Compound, Case, Functional, Remark, Result
bare α-Al2O3(0001), "reaction Zr(NEtMe)4 → Zr(NEtMe)3* + NEtMe* (dissociative adsorption), slab area 1.37 nm² per cell", r2SCAN+rVV10, -, saddle-point distance R(Zr···O) of the bond formed in the reaction 2.37 angstrom; saddle-point distance R(N···Al) of the bond formed in the reaction 1.84 angstrom; TS bond length of the scissile Zr-N bond 3.04 angstrom
the reaction Pt(CH3)2(cod)* + O* → Pt(cyclo[CH2CH2CHCHCH2CHCHCH])(CH3)2* + OH* on Pt(111), "cod: 1,5-cyclooctadiene", r2SCAN+rVV10//rev-vdW-DF2, "this method puts whole depositions too far uphill; an adsorbate's ring lies on the surface, and has nearly left its metal", ΔEr (each adsorbed species calculated separately) -0.50 eV